Computed values

Formula	Symmetry	Case	Method	Median free path (heat carriers) [nm]	Median speed (heat carriers) [km/s]	Median lifetime (heat carriers) [ps]
TeO<sub>3</sub> (tellurium(VI) oxide)	C2/m, monoclinic	300 K	r2SCAN+rVV10	140	4.6	34
Mn2 S1 Se3	Pm, monoclinic	300 K	r2SCAN+rVV10	52	2.3	19
La2CoCrO6	R-3	at 600 K	r2SCAN+U	2.3	2.8	1.1
O1 P1 Y1 Zn1	R-3m, rhombohedral	300 K	r2SCAN	70	3.2	19
B6 Ga1 O18 Sc1 Sr6	R-3, rhombohedral	300 K	r2SCAN	27	3.3	8.1
CeNbO4	C2/c	at 600 K	r2SCAN+U	2.8	2.7	1.1
F6 Ge1 Ni1	P-31c, trigonal	600 K	r2SCAN+U	15	2.8	4.8
In2 S2 Te1	I4<sub>1</sub>md, tetragonal	300 K	r2SCAN+rVV10	49	1.4	32
LaNiO2(O2)	P-1	at 300 K	r2SCAN+U	20	2.7	7.0
Ba1 Nd2 O4	Pnma, orthorhombic	300 K	r2SCAN	18	2.3	7.5
ZnMnCr4Se8	F-43m	at 600 K	r2SCAN	60	2.4	18
Cs1 Hf1 Na1 O3	Cmcm, orthorhombic	300 K	r2SCAN	22	2.1	12
Sr6YRh(BO3)6	R-3	at 300 K	r2SCAN	23	3.0	6.1
Ba2LaSbO6	C2/m	at 300 K	r2SCAN	2.3	2.2	1.3
YSc3(BO3)4	P-1	at 300 K	r2SCAN	24	3.8	5.8
Ba3 La1 S6 Sc1	R-3c, rhombohedral	600 K	r2SCAN+rVV10	18	2.5	7.1
PdSeO<sub>3</sub> (palladium(II) selenite)	P2<sub>1</sub>/m, monoclinic	600 K	r2SCAN+rVV10	17	2.1	7.0
B1 Ga7 N8	Cm, monoclinic	300 K	r2SCAN	210	4.2	40
Ba1 F6 Sr2	I4/mmm, tetragonal	300 K	r2SCAN	29	2.5	11
Bi1 O6 Sr2 Y1	P2<sub>1</sub>/c, monoclinic	600 K	r2SCAN	20	2.9	5.3
Gd1 K1 Na1 Nb1 O5	P4/nmm, tetragonal	300 K	r2SCAN	18	2.5	6.8
Pt2 S3 Se1	C2/m, monoclinic	600 K	r2SCAN+rVV10	100	2.8	30
α′-digallium trisulfide	Cc, monoclinic	300 K	r2SCAN	100	2.4	35
V<sub>5</sub>S<sub>8</sub> (pentavanadium octasulfide)	C2/m, monoclinic	300 K	r2SCAN	46	3.4	12